Simulation summary

r2SCAN+rVV10 gives chalcopyrite MgGeSb$_{2}$ a bulk modulus of 46 GPa.
r2SCAN predicts that CuAlN (space group I-42d) has a D$_{calc}$ of 5.01 g/cm^3, a decomposition energy ΔE$_{d}$ (compound minus competing phases) of 919 meV per atom, a cohesive energy per atom of 4.26 eV atom⁻¹ and a N(E$_{F}$) of 0.11 per eV per atom.